Calculated properties

rhombohedral K2ScTlCl6 (R3, no. 146), R3 order with 20% unlike pairs
functional: r²SCAN
formation energy: -2.12 eV atom⁻¹

tetragonal CdTa2O6 (P4_2/mnm, no. 136)
functional: GGA-PBEsol
formation energy: -2.54 eV atom⁻¹